Compound; Symmetry; Case; Theory; Surface energy σ [J/m²]
monoclinic Cd4ZnS3Se2; #8; (010)-oriented surface, 8.2 Å thick film; PET-MAD-S 1.6 (machine-learned potential); 0.39